Calculated properties

With r2SCAN+rVV10, we obtain for a free-standing (100) film of 8 cation layers cut from polar orthorhombic (Pca21) ZrO2 (polar axis c, in-plane lattice relaxed, with areas as cut, bare) (remark: not checked against measurements; the film left that phase as it relaxed, and what it became depends on the search) a d_1,2 (cation layers numbered from the surface, mean of both surfaces) of 2.481 angstrom, a d_2,3 (cation layers numbered from the surface, mean of both surfaces) of 2.747 angstrom, a d_3,4 (cation layers numbered from the surface, mean of both surfaces) of 2.466 angstrom and a d_4,5 (cation layers numbered from the surface, mean of both surfaces) of 2.736 angstrom.
Calculations on lanthanum- and scandium-doped Pca2_1 HfO2 with the two dopants on 6.25% and 6.25% of the cation sites respectively and 3.12% of the O sites vacant for charge compensation (0 GPa, Hf28La2Sc2O62 quasirandom supercell, single configuration, single domain, 1-axis on the long axis, 3-axis on the polarization vector as defined from cubic fluorite) with PBEsol (remark: not checked against measurements) yield a piezoelectric strain coefficient d33 of -2.5 pm/V, a piezoelectric strain coefficient d31 of -1.7 pm/V, a piezoelectric strain coefficient d32 of -3.1 pm/V, a piezoelectric strain coefficient d15 of -2.5 pm/V, a piezoelectric strain coefficient d24 of 6.7 pm/V and an effective piezoelectric coefficient d33,f of a clamped film along c of -3.99 pm/V.
With HSE06-D3(BJ)//r2SCAN+rVV10, we obtain for the etch step (*Ge)2(*GeF)SiF → the surface without it + SiF2(g) (SiF2 leaving, with its neighbour's F; Ge in place of three of the site's Si neighbours) on Si(100) 2×1 with both atoms of every dimer bearing one F (1.18 nm² supercell) (remark: r2SCAN+rVV10 missed its lab check on barriers; for the first to leave a perfect terrace; the products lie above the transition state; the saddle covers only part of the step) a barrier height of 2.58 eV and a max_(i<j) (Ej − Ei) along the reaction path, including desorption of 3.17 eV.
With harmonic transition-state theory on optB88-vdW//rev-vdW-DF2, we obtain for the reaction Al(CH3CH(CH2)CH3)* + H* → Al* + CH3CH(CH3)CH3* on Al-terminated θ-CuAl2(001) (remark: the same calculation in rev-vdW-DF2 missed its lab check on barriers) a log10 of the backward rate constant in site⁻¹ s⁻¹ at 300 °C and unit coverages of -2.9.
With r2SCAN, we obtain for substitutional germanium on the silicon site neighboring a nitrogen vacancy in beta-Si3N4 (on N bonded to 3 Si at 1.73 Å on average, magnetization 0 μB per cell at charge +3 and 1 μB per cell at charge +2) (remark: one charge is never the lowest (negative U); one vibration describes it poorly; one charge would lose its carrier to a band; from an extrapolated curve; such values missed their lab check) a HR factor, q = +3, starting at the q = +2 geometry of 71.
Calculations on Pt in place of one Al atom 4.7 Å below the Al(111) surface with rev-vdW-DF2 (remark: this method missed its lab check on pure metals; run without spin, though it may be magnetic) yield an energy to replace one aluminum atom with platinum using the elemental solids as reservoirs of -1.82 eV.
With PBEsol + Boltzmann transport with electron-phonon scattering, we obtain for tetragonal Pt-Hg compound PtHg2 (P4/mmm, #123) (remark: the same calculation in r2SCAN missed its lab check on Hall coefficients for a constant mean free path; the lattice has imaginary phonons at 295 K in one or more functionals) an ordinary low-field Hall coefficient RH for B ∥ a at 295 K (negative for electrons) of -0.484 ×10⁻¹⁰ m³/C, an ordinary Hall resistivity per unit field ρH/B at 295 K for weak B along c (negative for electron-like conduction) of 0.406 ×10⁻¹⁰ m³/C, a directional mean of the ordinary Hall coefficient for ωcτ ≪ 1 at 295 K (RH < 0 for electrons) of -0.187 ×10⁻¹⁰ m³/C and a phonon-limited Hall mobility at 295 K from direction-averaged transport coefficients of 2.3 cm² V⁻¹ s⁻¹.
With HSE06 on r2SCAN geometries, we obtain for an O atom (bonded to 3 In and 1 Zn; 2.35 Å from the defect) at interstitial H (charge -1; as a hydroxyl; nearest metals In at 2.6 Å, In at 2.6 Å, In at 2.7 Å, Ga at 2.8 Å and In at 2.8 Å) in amorphous In-Ga-Zn-O (In:Ga:Zn = 2:2:1) (remark: such values missed their lab check; a learned potential made the glass; it may ionize in a larger cell; metals trap two of the electrons, and in HSE06 such forms are almost never as stable as charge +1) a ¹⁷O QCC (C_Q) of -2.59 MHz.